Task: estimate the r²SCAN+rVV10 result for La3SnN [Pm-3m, #221].
Answer: real part of the dielectric function at 633 nm 4.2 and imaginary permittivity ε″ at 633 nm 14

Task: estimate the r²SCAN+rVV10 result for C20H8F12N2O8Ru2 [P-1, #2].
Answer: atomic volume 12 Å3/atom

Task: estimate the HSE06 result for calcium thorium phosphate [P-1, #2].
Answer: computed VBM–CBM gap 7.0 eV

Q: What does r2SCAN give for ScHf3Zr6 [C2/m, #12]?
A: The DOS at EF with SOC is 0.91 per eV per atom and the cohesion energy calculated with SO coupling is 5.52 eV atom⁻¹.